First-principles data

formula  functional  remark  result  measured
C49-TiSi2/Si(110) interface, with segregated Ba  r2SCAN with HSE06 band edges  this method failed its lab check  electron barrier 0.53 eV; hole barrier 0.59 eV  -
PtGe(001)/Cu2CdSiTe4(103) interface  r2SCAN+rVV10 with HSE06 band edges  this method failed a lab check: a barrier's change between two metals on one substrate  electron barrier 0.78 eV; hole barrier 0.36 eV  -
YGe(111)/Na2HgO2(001) interface  r2SCAN+rVV10 with HSE06 band edges  this method failed a lab check: a barrier's change between two metals on one substrate  electron barrier 0.07 eV; hole barrier 2.72 eV  -
Ag(001) on LiYF4(101) (scheelite structure)  r2SCAN+rVV10 with HSE06 band edges  -  electron barrier 3.89 eV  -
Ru(0001) on Al2O3(11−20) (corundum structure)  r2SCAN+rVV10 with HSE06 band edges  -  electron barrier 3.60 eV  -
MoN(10-10)/InVO4(011) interface  r2SCAN+rVV10 with HSE06 band edges  this method failed a lab check: a barrier's change between two metals on one substrate  electron barrier 0.80 eV; hole barrier 3.85 eV  -
Mg2Au on β-Ga2O3(100)  r2SCAN with HSE06 band edges  this method failed its lab check  electron barrier 0.05 eV; hole barrier 4.14 eV  -
CaSi/c-BN(001) interface  r2SCAN with HSE06 band edges  this method failed its lab check  electron barrier 2.74 eV; hole barrier 3.04 eV  -
Pmn21 WTe2(001) on I-42d CuGaTe2(103)  r2SCAN+rVV10 with HSE06 band edges  this method failed a lab check: a barrier's change between two metals on one substrate  electron barrier 0.99 eV; hole barrier 0.21 eV  -
CaSi2/AlGaN2(000-1) interface  r2SCAN with HSE06 band edges  this method failed its lab check  electron barrier 1.92 eV; hole barrier 2.26 eV  -
NiAl(110) bonded to YAlO3(100)  r2SCAN+rVV10 with HSE06 band edges  -  electron barrier 3.13 eV  -
Ni(111) bonded to quartz-type SiO2(0001)  r2SCAN+rVV10 with HSE06 band edges  -  electron barrier 2.90 eV  Ni on SiO2 (amorphous): Schottky barrier for electrons 3.7 eV (film, zero oxide field, internal photoemission)